Simulation summary

Ba8Pd4S3Te (space group C2/m, no. 12)
functional: GGA-PBEsol
theoretical energy gap: 0.26 eV